| Formula | Symmetry | Method | Result |
|---|---|---|---|
| NaBO2 | I-42d | DFT (r2SCAN) | shear modulus G 98 GPa; modulus of elasticity 244 GPa |
| K2MnPdF6 | P4/mmm | r2SCAN+U | enthalpy of formation -2.54 eV/atom |
| MgVF6 | P-1, #2 | r2SCAN+U | density 3.15 g/cc; formation energy with respect to competing phases -34 meV atom⁻¹ |
| LiMgPS4 | I-4, #82 | DFT (PBE) | computed smallest valence-to-conduction band separation at the same k-point 2.88 eV |
| Rb3LuV2O8 | P-3m1, #164 | hybrid DFT (HSE06) | computed electronic band gap 5.00 eV |
| Sr2PtH5 | Cmmm, #65 | hybrid DFT (HSE06) | computed smallest valence-to-conduction band separation at the same k-point 2.09 eV |
| AcCuCl4 | I4_1/a, #88 | hybrid DFT (HSE06) | computed electronic band gap 4.51 eV |
| GdLuAl2 | P4/mmm, #123 | DFT (r2SCAN) | atomic volume 22.6 Å³ per atom |